Task: estimate the PET-OMat-S (machine-learned potential) result for AgAuSn (F-43m).
Answer: formation energy -0.09 eV per atom

Task: estimate the rVV10 result for orthorhombic C4H3IN2 (No. 62).
Answer: formation energy 0.00 eV per atom

Task: estimate the PET-OMAD-S (machine-learned potential) result for monoclinic K4CdZnSn2 (No. 12) (C2/m order with 33% unlike pairs).
Answer: formation energy -0.19 eV per atom

Task: estimate the r2SCAN+D3(BJ) result for tetragonal Pd2AgCu3 (No. 139).
Answer: formation energy -0.08 eV per atom

Task: estimate the r2SCAN+D4 result for C5H8NO3PSe (P21/c) (remark: doubtful: it includes the strain energy of another functional's geometry).
Answer: formation energy -0.58 eV per atom

Task: estimate the PBEsol+D3 result for C7H7IO4 (P-1) (remark: doubtful: it includes the strain energy of another functional's geometry).
Answer: formation energy -0.48 eV per atom

Q: What does DFT-PBEsol give for rhombohedral CrNbO3 (No. 167)?
A: The formation energy is -1.96 eV per atom.

Q: What does BEEF-vdW give for hexagonal Ni3GeSe2 (No. 194)?
A: The formation energy is -0.20 eV per atom.